When oxygen-vacancy–fluorine complex near the interface of an amorphous Al2O3 film on amorphous SiO2 (1.7 Å into the amorphous SiO2 from interface 1) is calculated with DFT-r2SCAN (remark: one site in one model; not checked against measurements), the E_bind of F (isolated-atom reference, positive = stable against loss of the atom), same charge +1 with and without the atom is 6.92 eV, the E_bind of F (isolated-atom reference, positive = stable against loss of the atom), same charge 0 with and without the atom is 3.47 eV, the binding energy E_b referenced to an isolated F atom, positive for a bound state, for the Fermi level at the valence band maximum of amorphous Al2O3 is 4.83 eV and the F binding energy with E_F at midgap of a-Al2O3 (free-atom reference, positive = bound) is 6.24 eV.

When polar orthorhombic (Pca21) HfO2 with Ho on 6.25% of the cation sites and compensating vacancies on 1.56% of the O sites (stress-free, one quasi-random Hf30Ho2O63 cell) is calculated with DFT-r2SCAN (remark: not checked against measurements), the B_H is 213 GPa and the modulus of rigidity (Hill average) is 108 GPa.

When a Ga atom (with a share of the trapped electrons; neighbours O at 1.89, 1.89 and 1.92 Å; nearest metal Ga at 2.51 Å; 1.46 Å from the defect) at an O vacancy (charge 0; the missing O was bonded to 2 Ga and 1 Zn; nearest metals Ga at 1.5 Å, Ga at 1.6 Å, Zn at 3.3 Å, Ga at 3.3 Å and Ga at 3.5 Å) in amorphous GaZnO_x (Ga/Zn = 2/1) is calculated with DFT-r2SCAN (remark: a learned potential made the glass), the excess s-electron population in the atomic sphere over that of the same atom in the absence of the defect is 0.08.

When the reaction AlH* → Al* + H* on Al-terminated D023-ZrAl3(110) is calculated with r²SCAN+rVV10//rev-vdW-DF2 (remark: the same calculation in rev-vdW-DF2 missed its lab check), the activation energy from the adsorbed reactant is 0.52 eV.

We ran r²SCAN ΔSCF on r²SCAN+rVV10 geometries on a surface In atom (bonded to 6 O; 1.7 Å below the adsorbate-free surface's top heavy atom) beside reacted HCl (split into Cl (on In) and H (on O)) on hydroxylated bixbyite In2O3(111), with 3.4 bridging OH per nm² (coverage 0.56 per nm²) (remark: its lab check passed, but had no case like this; its calibration, in a metal, may not carry over; other products may be lower) and found that its In 3d5/2 binding energy (referenced to the vacuum level of the adsorbate-free surface, calibrated to one measured line) is 448.64 eV.

When the gas-phase dissociative ionization e⁻ + BMe3(NHMe2) → BMe2(NHMe2) + CH3⁺ + 2 e⁻ is calculated with B2GP-PLYP-D3(BJ)//ωB97X-D3(BJ) (remark: not checked against measurements), the thermochemical reaction threshold ΔE(0 K) is 13.78 eV.

When the Si_Zr–Cl_O pair in baddeleyite (zirconium dioxide) (charge 0, spin 1/2, on the O site with 3 Zr at a mean 2.09 Å, about C1 symmetry, nucleus: Zr with 7 O at 2.05 to 2.31 Å, 3.3 Å from the atom with the most spin) is calculated with DFT-HSE06 (remark: not checked against measurements; this charge is never the stable one), the quadrupolar coupling constant of ⁹¹Zr is -22.8 MHz and the EFG asymmetry parameter η is 0.39.

We ran r²SCAN ΔSCF on r²SCAN+rVV10 geometries on an N atom (in CuH3N2; bonded to 2 H and N; donating an H bond to O) of the adsorbed product of the step O-Cu(hfac)* + N2H4 → O-Cu(NHNH2)* + Hhfac (earlier: Cu(hfac)2 binds at O-H and loses hfac as Hhfac) on α-cristobalite SiO2 (101) with silanol number α_OH = 4.9 nm⁻² (single silanols) (coverage 0.61 per nm²) (remark: not checked against measurements; the product may have lower forms) and found that its N 1s core-electron binding energy shift (ΔCEBE) relative to N bound to 2 H and N in an isolated N2H4 molecule is 0.34 eV, its ΔBE_initial-state(N 1s) vs. N bonded to 2 H and N in N2H4(g) is 2.20 eV and its final-state contribution to the N 1s core-level shift relative to N bonded to 2 H and N in gas-phase N2H4 is -1.86 eV.

We ran r²SCAN+rVV10 on wurtzite AlN alloyed with Li and P at 16.7% and 16.7% of the cation sites, respectively (stress-free, one quasi-random Al32Li8P8N48 cell, lowest unconstrained path found for polarization reversal in 48 formula units) (remark: not checked against measurements; the saddle is unconfirmed; may be too low) and found that its polarization switching barrier is 46.7 meV per formula unit.

We ran HSE06 on r²SCAN+rVV10 geometries on antipolar orthorhombic (Pbca) ZrO2 doped with 6.25 cat.% Ga, charge-compensated by oxygen vacancies on 1.56% of the O sites (clamped to the polar phase's (111) plane at -2% biaxial strain, in its own lowest orientation, one quasi-random Zr30Ga2O63 cell) (remark: not checked against measurements) and found that its computed E_gap (counting any defect levels) is 4.97 eV.

When the v_B–C_As pair in cubic boron arsenide (#216) (charge 0, C3v symmetry, local vibrational mode: the 4th highest of 5, in a phonon gap) is calculated with DFT-r2SCAN (remark: its lab check passed, but had no case like this; a nearby empty level may soften the modes too much; another spin is lower in r2SCAN), the ¹²C→¹³C isotope shift of the harmonic frequency for the defect's C atom is -8.9 cm-1.

We ran RPBE on Al diffusion along the Σ13 (510)[001] symmetric tilt grain boundary in fcc Cu (remark: the same calculation in r2SCAN missed its lab check) and found that its migration energy of the substitutional aluminum–copper vacancy complex along [001] is 0.61 eV, its migration energy of the substitutional aluminum–copper vacancy complex along [1-50] is 1.27 eV and its energy barrier for Al interstitial or interstitialcy migration along [001] is 0.33 eV.